Compound  Space group  System  Theory  Remark  Result
ScHf2N3  Immm  -  DFT (r2SCAN)  -  r2SCAN full-QHA average linear CTE at 300 K 6.7 ppm/K; r²SCAN fraction of the positive part of CTE(300 K) compensated by modes with γ$_i$ < 0 0.00 %
KInO$_2$  No. 166  gap: own, wavelength: 589, thickness: 500  r²SCAN with independent particles and r²SCANh's gap, where absorption reaches 1 per μm  by direct transitions alone, 0.41 eV above the indirect gap  E(α = 1 μm⁻¹) 4.09 eV